Simulation summary

1. thermal ALD recipe for Ru on Ru(10$\bar{1}$1) (Ru(acac)3 dose, purge, Si$_2$H$_6$ dose, purge), doses: 10 Pa for 2 s then 100 Pa for 10 s, with 5 s purges, acac: acetylacetonate: a mean-field microkinetic model on rev-vdW-DF2 (worse than guessing on published processes) (remark: this model missed its lab check; the precursor already loosens a ligand as it lands; the model has no sink for the precursor's carbon, so any that stays limits growth; no growth of Ru, with solid SiO2 favoured; that may be false, as this functional puts deposition too far uphill) net Ru growth per cycle at 100 °C 0.00 atoms/nm²